Simulation summary

## half-Heusler TaRuSb, uniaxially strained by +2.4% along [001]
PET-OMAD-S (machine-learned potential) results
V/N: 19.3 Å³ per atom